Simulation summary

Crystal	Space group	System	Theory	Remark	Result
Sn(SO4)2	P21/c	carriers: electrons	HSE06	-	smallest HSE06 direct gap between the first and second conduction bands near the band edge (up to 5 eV) 1.35 eV
Lu4Sn3O12	P-1, No. 2	carriers: electrons	HSE06	-	smallest HSE06 direct gap between the first and second conduction bands near the band edge (up to 5 eV) 2.20 eV
Ga2TaSbO8	P2/c, No. 13	-	HSE06	-	smallest HSE06 direct gap between the first and second conduction bands near the band edge (up to 5 eV) 0.00 eV
CaFeMoSb2(PO4)6	R3, No. 146	carriers: both	HSE06	without spin-orbit coupling	smallest HSE06 direct gap between the first and second conduction bands near the band edge (up to 5 eV) 0.01 eV; HSE06 hole effective mass along the lightest direction 23.69 m0; HSE06 hole effective mass along the heaviest direction 39.17 m0; assured hole density-of-states effective mass (HSE06) 8.75 m0; HSE06 hole complexity factor 0.3; assured HSE06 complexity factor for holes 0.3